Computed values

| Compound | Symmetry | Functional | Superconducting gap [meV] | London penetration depth [nm] | Coherence length [nm] | Sommerfeld coefficient with phonon enhancement [mJ/(K² mol of formula units)] | States of both spins at Fermi level [per eV per atom] | Plasma energy [eV] |
|---|---|---|---|---|---|---|---|---|
| ThRuSi3 | I4mm | r2SCAN meta-GGA | 0.026 | 62 | 3100 | 5.1 | 0.32 | 3.7 |